DFT results

| Formula | Symmetry | Functional | Median energy of the optical transitions [eV] |
|---|---|---|---|
| AgHgS | Ima2 | r2SCAN+D3(BJ) | 3.754 |